DFT results

* CsRb2Sn3I9 (P-3m1): PBE+D3 (remark: doubtful: it includes the strain energy of another functional's geometry) enthalpy of mixing ΔH<sub>mix</sub> from the Pm-3m end members CsSnI<sub>3</sub> and RbSnI<sub>3</sub> -0.010 meV per atom